DFT results

We ran PBEsol+D3(BJ) on CdAg in I4_1/amd (keeping the AuAg lattice) and found that its near-Fermi-level density of states (DOS, window half-width ≈ 0.2 eV) is 0.263 states/eV per atom and its ⟨v_F⟩ is 13.86 10⁵ m/s.
When YAgSn in F-43m is calculated with PET-OMat-S (machine-learned potential), the volume per atom is 25.6 Å3/atom.
We ran MVS on SnGe3S8 in P-4 (keeping the SnGe3Se8 lattice) and found that its computed band gap is 3.14 eV.
When Sc2Ga3N5 in Imm2 (keeping the Sc2Al3N5 lattice) is calculated with r2SCAN+rVV10, the computed direct band gap is 2.963 eV.